## gas-phase reaction Al(C2H5)2(MeCp) → Al(MeCp) + CH3CH2CH2CH3
optB88-vdW//PBE0-D3(BJ) results
remark: not checked against measurements
reaction enthalpy at 298 K: 13.5 kJ/mol

## gas-phase silylation reaction MoO<sub>2</sub>Cl<sub>2</sub> + Si<sub>2</sub>Cl<sub>6</sub> → MoO<sub>2</sub>(SiCl<sub>3</sub>)Cl + SiCl<sub>4</sub>
r2SCAN-D4//ωB97X-D3(BJ) results
remark: not checked against measurements; a species has a lower, rearranged form
reaction enthalpy at 298 K: 36.7 kJ/mol

## gas-phase reaction Si(NHEt)(NMe2)3 → Si(NH2)(NMe2)3 + C2H4
PBE0-D3(BJ) results
remark: not checked against measurements
reaction enthalpy at 298 K: 83.4 kJ/mol
reaction entropy at 298 K and 1 bar: 173 J/(mol K)

## gas-phase reaction SiCl3OCH(CH2N(CH3)2)(CH3) → CH3N(CH3)CH2C(CH3)O + SiHCl3
rev-vdW-DF2//PBE0-D3(BJ) results
remark: not checked against measurements
reaction enthalpy at 298 K: 159.4 kJ/mol

## gas-phase abstraction Ir(MeCp)(chd) + CH3 → Ir(cyclo[CH2CHCHCHCHCH])(MeCp) + CH4, chd: 1,3-cyclohexadiene
PBE0-D3(BJ)//ωB97X-D3(BJ) results
remark: the same calculation in ωB97M-V missed its lab check on transition metals' reaction enthalpies
reaction enthalpy at 298 K: -65.4 kJ/mol

## gas-phase reaction Al(EtCp)Cl2 → Al(cyclo[C(CH2)CHCHCHCH])Cl2 + CH3
rev-vdW-DF2//PBE0-D3(BJ) results
remark: not checked against measurements
reaction enthalpy at 298 K: 308.1 kJ/mol

## gas-phase reaction Rh(C5Me5)(cod) + NH3 → Rh(NH2)(cod) + C5Me5H, cod: 1,5-cyclooctadiene
r2SCAN-D4//PBE0-D3(BJ) results
remark: not checked against measurements
reaction enthalpy at 298 K: 208.7 kJ/mol

## the gas-phase reaction MoOF4 + HOSiH2OSiH2OH → MoO(OSiH2OSiH2OH)F3 + HF, second reactant: a molecular model of a pair of neighbouring silanols; surface modeled: silica
ωB97M-V//ωB97X-D3(BJ) results
remark: not checked against measurements; the new group bends back onto the metal, which a surface may not allow
reaction enthalpy at 298 K: -42.9 kJ/mol
Gibbs energy of reaction at 100 °C and 1 bar: -24.3 kJ/mol
Gibbs energy of reaction at 200 °C and 1 bar: -19.6 kJ/mol
Gibbs energy of reaction at 300 °C and 1 bar: -15.0 kJ/mol
Gibbs energy of reaction at 400 °C and 1 bar: -10.6 kJ/mol

## ligand-exchange pathway from PtCl2(CO)2 + SiH2Cl2 to PtHCl(CO)2 + SiHCl3 in the gas phase
r2SCAN-D4//ωB97X-D3(BJ) results
remark: not checked against measurements
reaction enthalpy at 298 K: -66.0 kJ/mol

## InF<sub>3</sub> + AlH(CH<sub>3</sub>)<sub>2</sub> → InHF<sub>2</sub> + Al(CH<sub>3</sub>)<sub>2</sub>F (gas-phase ligand exchange)
r2SCAN-D4//ωB97X-D3(BJ) results
remark: not checked against measurements
reaction enthalpy at 298 K: -181.7 kJ/mol

## gas-phase reaction Al(CH3)3 + Si(OH)(OSiH3)3 → Al(CH3)2(OH) + Si(CH3)(OSiH3)3, second reactant: a molecular model of a lone silanol; surface modeled: silica
PBE0-D3(BJ)//ωB97X-D3(BJ) results
remark: not checked against measurements
reaction enthalpy at 298 K: -41.4 kJ/mol

## gas-phase reaction Rh(Me-amd)(C2H4)2 + NH3 → Rh(NH2)(C2H4)2 + HMe-amd, Me-amd: N,N'-dimethylacetamidinato
r2SCAN-D4//PBE0-D3(BJ) results
remark: not checked against measurements
reaction enthalpy at 298 K: 123.9 kJ/mol